| Compound | Case | Functional | Remark | ⁷¹Ga C_Q [MHz] |
|---|---|---|---|---|
| amorphous InGaZnO4 (cooled at 270 K/ps) | Ga atom (bonded to 4 O; 3.86 Å from the defect) at interstitial H (charge -1; as a hydroxyl; nearest metals Ga at 2.5 Å, Ga at 2.6 Å, Zn at 2.6 Å, Ga at 2.8 Å and Zn at 2.9 Å) | LAK on r²SCAN geometries | such values missed their lab check; a learned potential made the glass; it may ionize in a larger cell; metals trap two of the electrons, and in HSE06 such forms are almost never as stable as charge +1 | 18.3 |